Simulation summary

At the GFN1-xTB (tight binding) level, monoclinic SnGeSi₁₀ (Pm, monoclinic) shows an enthalpy of mixing ΔH_mix from the Pm end members GeSi₅ and SnSi₅ of -13.02 meV atom⁻¹.
At the SevenNet-l3i5 (machine-learned potential) level, monoclinic Ni₃Pd (P2₁/m, monoclinic) shows a shear modulus (VRH average) of 61.87 GPa and an aggregate Young's modulus Y (VRH) of 166.8 GPa.